Simulation summary

We ran DD-PBE0 on HSE06 geometries on a complex of hydrogen in an interstitial position and hydrogen in an interstitial position in cubic Y₂O₃ (charge -1, spin 1/2, about C3 symmetry, nucleus: Y with 6 O at 2.25 to 2.34 Å, 4.44 Å from the atom with the most spin, mean of 3 alike) (remark: this charge is never the stable one; the isotropic part lacks core polarization) and found that its isotropic ⁸⁹Y hyperfine coupling a is -1.69 MHz and its axial ⁸⁹Y hyperfine coupling b (A∥ = a + 2b) is -0.22 MHz.
We ran r2SCAN on HSE06 geometries on a complex of yttrium on the hafnium site and aluminum on the hafnium site in ferroelectric orthorhombic HfO₂ (charge -1, spin 1/2, about C1 symmetry, nucleus: Y with 7 O at 2.13 to 2.56 Å, part of the defect, 2.56 Å from the atom with the most spin) (remark: this charge is never the stable one; the electron may be partly the host's own; the isotropic part lacks core polarization) and found that its isotropic ⁸⁹Y hyperfine coupling a is -0.01 MHz and its axial ⁸⁹Y hyperfine coupling b (A∥ = a + 2b) is -1.12 MHz.